compound & system & theory & remark & transition-state energy (relative to the separated reactants) [eV] & activation barrier (from the adsorbed state) [eV] & shift of the transition-state energy by the inhibitor (inhibited less uninhibited surface, each at its best site) [eV] & reaction energy (from the separated reactants to the adsorbed products) [eV] \\
\hline
bare W(110) & reaction MoO2Br2 → MoO2Br* + Br* at a full inhibitor layer of aniline (bound by aniline → C6H6N* + ½ H2; 2.7 per nm²), less one molecule per cell,, 1.48 nm² cell & r2SCAN+rVV10 & not checked against measurements & -5.58 & 0.29 & -0.02 & -5.72 \\